CdGeAs$_{2}$ (101) [I$\bar{4}$2d] deposited on AgInS$_{2}$ (101) [I$\bar{4}$2d], lattice match 2 by r²SCAN+rVV10 (remark: this method missed its lab check) → valence band offset of the film with respect to the substrate 0.22 eV, conduction band offset of the film with respect to the substrate -0.45 eV
CuScO$_{2}$ (11$\bar{2}$0) [P6$_{3}$/mmc] deposited on AlInP$_{2}$ (001) [P$\bar{4}$m2] [zincblende (100)] by r²SCAN+rVV10 with HSE06 band edges (remark: this method missed its lab check) → valence band offset of the film with respect to the substrate -1.19 eV, conduction band offset of the film with respect to the substrate 0.27 eV
ZnSnAs$_{2}$ (100) [I$\bar{4}$2d] deposited on GaSb (100) [F$\bar{4}$3m], lattice match 2 by r²SCAN+rVV10 (remark: not checked against measurements) → valence band offset of the film with respect to the substrate -0.33 eV, conduction band offset of the film with respect to the substrate -0.35 eV
ZnGeAs$_{2}$ (100) [I$\bar{4}$2d] deposited on ZnSnAs$_{2}$ (100) [I$\bar{4}$2d], lattice match 3 by r²SCAN+rVV10 with dielectric-dependent hybrid r²SCAN band edges (remark: not checked against measurements) → valence band offset of the film with respect to the substrate -0.02 eV, conduction band offset of the film with respect to the substrate 0.33 eV
BaGeO$_{3}$ (001) [P2$_{1}$2$_{1}$2$_{1}$] deposited on Bi$_{2}$Te$_{3}$ (0001) [R$\bar{3}$m] by r²SCAN+rVV10 with HSE06 band edges → valence band offset of the film with respect to the substrate -1.55 eV, conduction band offset of the film with respect to the substrate 3.87 eV
MgGeAs$_{2}$ (001) [I$\bar{4}$2d] deposited on InP (100) [F$\bar{4}$3m] by r²SCAN+rVV10 (remark: not checked against measurements) → valence band offset of the film with respect to the substrate 0.16 eV
Bi$_{2}$OS$_{2}$ (001) [P4/nmm] deposited on YOF (0001) [R$\bar{3}$m] by r²SCAN+rVV10 with HSE06 band edges → valence band offset of the film with respect to the substrate 2.07 eV, conduction band offset of the film with respect to the substrate -3.92 eV
Pa-3 FeS2(100) on P-4m2 AlInP2(001) [zincblende (100)] by r²SCAN+rVV10 with HSE06 band edges (remark: this method missed its lab check) → valence band offset of the film with respect to the substrate -0.97 eV, conduction band offset of the film with respect to the substrate -0.92 eV
CdSnP$_{2}$ (101) [I$\bar{4}$2d] deposited on AgAlSe$_{2}$ (101) [I$\bar{4}$2d] by r²SCAN+rVV10 with dielectric-dependent hybrid r²SCAN band edges (remark: this method missed its lab check) → valence band offset of the film with respect to the substrate 0.58 eV
I-42d MgGeAs2(001) on I-42d CdSnP2(100), fit 3 by r²SCAN+rVV10 (remark: not checked against measurements) → valence band offset of the film with respect to the substrate 0.15 eV
MoO$_{3}$ (100) [Pnma] deposited on FeSe$_{2}$ (101) [Pnnm] by r²SCAN+rVV10 with HSE06 band edges → valence band offset of the film with respect to the substrate -2.04 eV, conduction band offset of the film with respect to the substrate -0.39 eV
P21/c As2S3(010) on P-6c2 BaTiSi3O9(0001) by r²SCAN+rVV10 with HSE06 band edges → valence band offset of the film with respect to the substrate 2.73 eV, conduction band offset of the film with respect to the substrate 0.35 eV
ZnAs (010) [Pbca] deposited on Ga$_{2}$AsP (100) [P$\bar{4}$m2] [zincblende (110)] by r²SCAN+rVV10 with HSE06 band edges → valence band offset of the film with respect to the substrate 0.22 eV, conduction band offset of the film with respect to the substrate -0.63 eV
BaTiO$_{3}$ (100) [Amm2] deposited on SrBi$_{2}$Ta$_{2}$O$_{9}$ (100) [Cmc2$_{1}$] by r²SCAN+rVV10 with HSE06 band edges → valence band offset of the film with respect to the substrate -0.06 eV, conduction band offset of the film with respect to the substrate -0.29 eV
BiPO$_{4}$ (10$\bar{1}$0) [P3$_{1}$21] deposited on YVO$_{4}$ (100) [I4$_{1}$/amd] by r²SCAN+rVV10 with HSE06 band edges → valence band offset of the film with respect to the substrate 0.60 eV, conduction band offset of the film with respect to the substrate 1.06 eV
FeSe$_{2}$ (101) [Pnnm] deposited on InGaO$_{3}$ (11$\bar{2}$0) [P6$_{3}$/mmc] by r²SCAN+rVV10 with HSE06 band edges → valence band offset of the film with respect to the substrate 1.54 eV, conduction band offset of the film with respect to the substrate -0.19 eV
Fd-3m C(100) on Pa-3 MgSe2(100) by r²SCAN+rVV10 with HSE06 band edges → valence band offset of the film with respect to the substrate -0.43 eV, conduction band offset of the film with respect to the substrate 2.25 eV
BaMg$_{2}$Bi$_{2}$ (10$\bar{1}$1) [P$\bar{3}$m1] deposited on RuGa$_{2}$ (111) [Fddd] by r²SCAN+rVV10 with HSE06 band edges (remark: this method missed its lab check) → valence band offset of the film with respect to the substrate -0.23 eV
GaP (100) [F$\bar{4}$3m] deposited on InGaP$_{2}$ (001) [P$\bar{4}$m2] [zincblende (100)], lattice match 3 by DFT-HSE06 (remark: not checked against measurements) → valence band offset of the film with respect to the substrate -0.15 eV
Te$_{2}$O$_{5}$ (001) [P2$_{1}$] deposited on BP (110) [F$\bar{4}$3m] by r²SCAN+rVV10 with HSE06 band edges → valence band offset of the film with respect to the substrate -2.32 eV, conduction band offset of the film with respect to the substrate -0.94 eV
BaTiO$_{3}$ (11$\bar{2}$0) [R3m] deposited on CuScO$_{2}$ (11$\bar{2}$2) [P6$_{3}$/mmc] by r²SCAN+rVV10 with HSE06 band edges → valence band offset of the film with respect to the substrate -2.39 eV, conduction band offset of the film with respect to the substrate -2.38 eV
I-42d CdGeAs2(101) on I-42d AgGaSe2(101), fit 2 by r²SCAN+rVV10 with HSE06 band edges (remark: this method missed its lab check) → valence band offset of the film with respect to the substrate 0.48 eV, conduction band offset of the film with respect to the substrate -0.46 eV
Ca$_{2}$Nb$_{2}$O$_{7}$ (110) [Fd$\bar{3}$m] deposited on GeSe (001) [Pnma] by r²SCAN+rVV10 with HSE06 band edges → valence band offset of the film with respect to the substrate -1.94 eV, conduction band offset of the film with respect to the substrate -0.35 eV
Fd-3m C(110) on R-3m B6P(10-11) by r²SCAN+rVV10 with HSE06 band edges (remark: this method missed its lab check) → valence band offset of the film with respect to the substrate 0.74 eV